Simulation summary

At the r2SCAN level, Hg<sub>5</sub>ZnSe<sub>2</sub>Te<sub>4</sub> [No. 156] shows a density of 7.436 g/cm³, a mean distance to the nearest neighbour of 2.712 Å, a lattice constant a of 4.503 Å and a mean distance from the Hg site to its 4 nearest neighbours of 2.773 Å.

At the r2SCAN level, WZrTa2Ge2 [I4mm] shows a density of 12.35 g/cm³, a mean distance to the nearest neighbour of 2.692 Å, a lattice constant a of 3.845 Å, a lattice constant c of 14.23 Å and a mean distance from the W site to its 5 nearest neighbours of 2.745 Å.

According to r2SCAN, KCa<sub>2</sub>InCl<sub>6</sub> [No. 146] has a density of 2.493 g/cm³, a mean distance to the nearest neighbour of 2.806 Å, a lattice constant a of 7.487 Å, a lattice constant c of 18.39 Å and a mean distance from the Cl site to its first shell of neighbours of 2.884 Å.

According to PBEsol, As<sub>2</sub>O<sub>2</sub>S [No. 15] has a density of 3.747 g/cm³, a mean distance to the nearest neighbour of 1.914 Å, a lattice constant a of 8.336 Å, a lattice constant b of 8.349 Å, a lattice constant c of 6.780 Å and a β of the conventional cell of 126.5 °.